Simulation summary

GaOsW6 (#200) by r2SCAN meta-GGA → formation energy 0.09 eV per atom
ordered CuI0.25Br0.75 (#215) by r2SCAN+rVV10 → formation energy -0.26 eV per atom
Al7MgP7Te (#26) by r2SCAN meta-GGA → formation energy -0.73 eV per atom
LiGaTe2 (P41212) by r2SCAN+D4 → formation energy -0.68 eV per atom
ErNaCl4 (#13) by DFT (PBE) → formation energy -2.18 eV per atom
VLiOF4 (#2) by r2SCAN meta-GGA → formation energy -2.92 eV per atom
KIr4ZnGaAs2 (P4/mmm) by r2SCAN meta-GGA → formation energy -0.39 eV per atom
Ti2ScCuS6 (#148) by r2SCAN+rVV10 → formation energy -1.49 eV per atom